Computed values

* MgO$_{3}$Re (#2), no spin: r2SCAN+U density 8.19 g/cm³
* Zn2IrSb (Cmcm): r2SCAN+rVV10 density 10.51 g/cm³, energy above competing phases 199 meV/atom, cohesive energy 3.56 eV/atom, states at Fermi level 0.33 per eV per atom
* Li$_{6}$SiTi (#129): r2SCAN density 1.39 g/cm³, energy above competing phases 77 meV/atom, cohesive energy 2.50 eV/atom, states at Fermi level 0.34 per eV per atom
* Ba5Zr2P3 (P-1): r2SCAN density 3.93 g/cm³, energy above competing phases 53 meV/atom, cohesive energy 4.10 eV/atom, states at Fermi level 0.30 per eV per atom